First-principles data

At the r2SCAN+rVV10 level, the ligand transfer F* + BCl3 → Cl* + BFCl2, which hands Cl to a top Sn atom (originally bonded to 5 O and 1 F) on fluorinated (110) surface of rutile SnO2 bearing 9.3 F atoms per nm² (1.29 nm² cell) (remark: sensitive to the slab's thickness) shows a new chlorine–tin bond length in the product of 2.31 Å.